{"formula": "FeCoB2", "sg": "Pmn21", "xc": "LDA", "net magnetic moment [μB per atom]": 0.26}
{"formula": "NiAs-type TiSb", "xc": "LDA", "density of states within about 0.2 eV of the Fermi level [states/eV per atom]": 0.904, "mean Fermi velocity [10⁵ m/s]": 2.497}